- adsorbed Al(CH3) on Al/Ni-terminated NiAl(110): r²SCAN+rVV10//rev-vdW-DF2 (remark: the same calculation in rev-vdW-DF2 missed its lab check) formation energy relative to Al(s), CH4(g) and H2(g) -0.39 eV